First-principles data

crystal; space group; method; remark; result
Cr3Ni5; Cmmm; optPBE-vdW; doubtful; total magnetic moment per atom 0.27 μB/atom
tetragonal Ga2MoW2; P4/mbm; PET-OMAD-S (machine-learned potential); -; frequency of the lowest Γ-point optical mode (negative values denote imaginary frequencies) 37.08 1/cm